DFT results

r2SCAN + spin-orbit coupling gives Ca2SnBr6 (P-31m) a valence spin splitting of 0.00 meV, a valence spin splitting coefficient α of 0.00 eV Å, a conduction spin splitting of 0.00 meV and a conduction spin splitting coefficient α of 0.00 eV Å. r2SCAN meta-GGA predicts that Na3ScPu2S6 (C2/m) has an electrons per atom (filled shells, Sc 3d) of 1.5, an electrons per atom (filled shells, Pu 6d) of 2.0, an electrons per atom (filled shells, Pu 5f) of 5.3, a band centre from the valence band top (filled shells, Pu 5f) of -0.61 eV, an electrons per atom (filled shells, S 3p) of 4.8 and a band centre from the valence band top (filled shells, S 3p) of -2.91 eV. r2SCAN meta-GGA gives BeTlRbF4 (P21/m, no. 11) an electron mass (at 12° from the normal to the ab plane) of 0.59 m_e, an electron mass (at 12° from a) of 1.6 m_e and an electron mass (along b) of 2.3 m_e. r2SCAN+rVV10 predicts that NpAuI5 (C2/c, no. 15) has a mean Bader charge (Au) of -0.06 e, a mean Bader charge (Np) of 1.85 e and a mean Bader charge (I) of -0.36 e. r2SCAN+rVV10 predicts that SnAc2Cl2 (P-3m1, no. 164) has a volume of 33.6 Å³ per atom. r2SCAN meta-GGA gives Pt2Ni2GeSi (P4mm, no. 99) a reflectance (450 nm) of 46 %, a reflectance (550 nm) of 51 %, a reflectance (633 nm) of 53 % and a reflectance (650 nm) of 52 %. r2SCAN+rVV10 gives Na3Cs2Br5 (C2/m, no. 12) a mean electron mass of 0.37 electron masses. r2SCAN meta-GGA gives Ag3YP2S8 (C2/c, no. 15) a hole mass (at 9° from c) of 2.8 m_e, a hole mass (at 9° from the normal to the bc plane) of 3.4 m_e and a hole mass (along b) of 12 m_e. r2SCAN meta-GGA predicts that ZnAgSr (P-6m2, no. 187) has a wavelength (dip in reflectance) of 690 nm and a reflectance (dip in reflectance) of 61 %. r2SCAN meta-GGA gives V3TaC2 (Imma, no. 74) a colour CIELAB (L*) of 77, a colour CIELAB (a*) of -1, a colour CIELAB (b*) of 1 and a colour CIELAB (C*) of 2. r2SCAN + spin-orbit coupling gives Pb9Cl2O8F16 (R-3, no. 148) a valence spin splitting of 0.00 meV, a valence spin splitting coefficient α of 0.00 eV Å, a conduction spin splitting of 0.00 meV and a conduction spin splitting coefficient α of 0.00 eV Å. r2SCAN+U gives V4Co3CaO12 (P1, no. 1) a field gradient Vzz (Ca) of -0.72 ×10²¹ V/m², a field gradient's asymmetry (Ca) of 0.38, a quadrupole coupling size (Ca) of 0.714 MHz and a highest NQR line (Ca) of 0.151 MHz.